Simulation summary

alpha-Al2O3 (space group R-3c), Ge on Al's site next to a vacancy of Al, charge -1, spin 1/2, about C1 symmetry, nucleus: Ge with 6 O at 1.84 to 1.95 Å, part of the defect, 5.46 Å from the atom with the most spin; PBEsol on HSE06 geometries (remark: the isotropic part lacks core polarization); a_iso(⁷³Ge) 0.21 MHz; b(⁷³Ge) (hyperfine tensor with A∥ = a + 2b) -0.01 MHz
Al2O3 (amorphous) on In2O3(001) (bixbyite), O atom (bonded to 2 Al at 1.93 to 1.98 Å and 2 In at 2.14 to 2.17 Å; at the interface) in a stack; HSE06 ΔSCF (remark: atoms' shifts narrowly missed their lab check; one small model of the interface); core-level O 1s binding-energy shift (relative to the mean line inside the bixbyite In2O3) 0.63 eV
Lu5Ge3 (space group P63/mcm), r2SCAN structure; LAK + Boltzmann transport with a constant relaxation time (remark: the same calculation in r2SCAN missed its lab check on Hall coefficients for a constant mean free path); ordinary Hall coefficient for B ∥ a and ωcτ ≪ 1 at 295 K (RH < 0 for electrons) -15.3 ×10⁻¹⁰ m³/C; low-field ordinary Hall coefficient RH at 295 K for B ∥ c -22.9 ×10⁻¹⁰ m³/C; ordinary Hall effect (OHE) coefficient averaged over orientations at 295 K (weak field, negative for electrons) -17.8 ×10⁻¹⁰ m³/C
bulk AlF3 (space group R-3c), etch reaction AlF3(s) + 3 HCOOH(g) → Al(HCOO)3(g) + 3 HF(g); ωB97M-V//r²SCAN+rVV10 (remark: only r2SCAN+rVV10 has a lab check's verdict); net reaction energy per atom removed 3.07 eV
amorphous SiO2 with 4.1 OH per nm², reaction [C4H7O2]* + MoO2Cl2 → Cl* + [C4H7O2]MoO2Cl at a full inhibitor layer of butanoic acid (bound by nPrCOOH + OH* → C4H7O2* + H2O; 3.4 per nm²), 1.45 nm² cell, gas at 10 Pa; transition-state theory on optB88-vdW//r²SCAN+rVV10 (remark: not checked against measurements; one patch of a glass that a learned potential made; the slab has a lower form; with estimated vibrations); log10 of the net rate per site in s⁻¹ at 250 °C, ignoring competing reactions -10.3; log10 of the net rate per site in s⁻¹ at 400 °C, ignoring competing reactions -8.2; log10 of the net rate per site in s⁻¹ at 550 °C, ignoring competing reactions -6.8
atomic Cl adlayer on Al/Rh-terminated RhAl(110), in-plane cell area 1.01 nm²; rev-vdW-DF2 (remark: not checked against measurements; at best metastable in rev-vdW-DF2); adlayer formation energy per adsorbate at 10.9/nm², with gas-phase Cl2 as the reference state -1.51 eV
CH4 adsorbate on the Ni/Si-terminated NiSi(111) facet; detailed balance with unit sticking on r²SCAN+rVV10//rev-vdW-DF2 (remark: the same calculation in rev-vdW-DF2 missed its lab check on binding energies); log10(kd/s⁻¹) for desorption at 200 °C 11.1; log10(kd/s⁻¹) for desorption at 300 °C 11.2; log10(kd/s⁻¹) for desorption at 400 °C 11.2
β-Si3N4(0001) with 6.0 NH2/nm² and 6.0 NH/nm², loss peak (mostly the scissor of NH2 bonded to Si) in the infrared difference spectrum (after less before, reacting groups only, field normal to the surface, 20 cm-1 line width) of the step N-H* + HfCp(NMe2)3 → N-Hf(C5H5)(NMe2)2* + HNMe2, in-plane cell area of 1.5 nm²; r²SCAN+rVV10 (remark: not checked against measurements; the product may have lower forms); infrared (IR) absorption intensity lost per simulation cell, as for one line of the same height 80 km/mol
wurtzite GaN (space group P63mc), P_N-H_i, charge -1, Cs symmetry, local vibrational mode: the 3rd highest of 3; r2SCAN; harmonic frequency shift on replacing the defect's hydrogen with deuterium -318.9 cm⁻¹; ratio of harmonic wavenumbers before and after replacing the H atom in the defect with deuterium 1.353
gaseous Ge(OEt), name: ethoxogermanium; ωB97X-D3(BJ); q_Hirshfeld(Ge) 0.19 e; stockholder (Hirshfeld) charge on the EtO ligand -0.19 e; Hirshfeld spin population ρ_spin(Ge) 0.91; integrated Hirshfeld spin density on the ethoxo ligand 0.09
pristine Cu(111), reaction HfCp(NMe2)3 → C11H22HfN3* + H* (by C-H scission; HfCp(NMe2)3 = (cyclopentadienyl)tris(dimethylamido)hafnium) at a full inhibitor layer of ethanol (bound by EtOH → C2H5O* + ½ H2; 4.7 per nm²), less one molecule per cell,, 1.48 nm² surface unit cell, gas-phase pressure of 10 Pa; transition-state theory on optB88-vdW//r²SCAN+rVV10 (remark: not checked against measurements; the inhibitors move aside, over an unknown barrier; with estimated vibrations); log10(k/s⁻¹) from the adsorbed state at 250 °C 1.3
a-InZnO (In:Zn = 1:5), Zn atom (bonded to 3 O and 1 H; to 4 O without the defect; 1.75 Å from the defect) at an O vacancy holding one H (charge +1; as H on metal; the missing O was bonded to 4 Zn; nearest metals Zn at 1.8 Å, Zn at 1.8 Å, Zn at 2.4 Å, Zn at 2.9 Å and Zn at 3.1 Å); LAK on r²SCAN geometries (remark: such values missed their lab check; a learned potential made the glass); ⁶⁷Zn quadrupole coupling C_Q (eQV_zz/h) 10.9 MHz
InGaZnO4 (amorphous, low density, 4.75 g/cm³), O atom (bonded to 2 In and 1 Ga; 3.90 Å from the defect) (the higher in coupling of 2 such) at interstitial H (charge -1; as H on metal; nearest metals Ga at 1.5 Å, In at 3.0 Å, Ga at 3.2 Å, Ga at 3.4 Å and Ga at 3.5 Å); HSE06 on r²SCAN geometries (remark: such values missed their lab check; a learned potential made the glass; usually not the lowest form at this charge); ¹⁷O QCC (C_Q) 3.61 MHz
SiPh(OMe)3 adsorbed on bare TiN(100), adsorbed as the whole molecule, 0.56 per square nanometre; r²SCAN+rVV10 (remark: this method missed its lab check); adsorption energy E_ads (negative = exothermic) -2.06 eV
In-Ga-Zn oxide (amorphous, 4:2:3 metal atomic ratio), O atom (bonded to 2 In and 1 Ga; 3.62 Å from the defect) at interstitial H (charge +1; as a hydroxyl; nearest metals Zn at 2.2 Å, Zn at 2.6 Å, In at 2.6 Å, In at 2.7 Å and In at 2.8 Å); r2SCAN (remark: not checked against measurements; a learned potential made the glass; without the cell's charged background, about 0.2 eV higher per unit of positive charge; with the core hole its sign may differ); initial-state chemical shift of the O 1s binding energy from its mean in the defect-free film -0.05 eV; initial-state oxygen 1s core-electron binding energy minus that of the same atom without the defect -0.27 eV
polar orthorhombic (Pca21) ZrO2 with Ce on 6.25% of the cation sites, (001)-oriented film, ε = -2% (biaxial), one Zr30Ce2O64 special quasirandom structure, monodomain, x1 along the long cell axis, x3 along P referenced to fluorite; PBEsol (remark: not checked against measurements); stiffness coefficient C44 82 GPa; stiffness coefficient C55 89 GPa; stiffness coefficient C66 131 GPa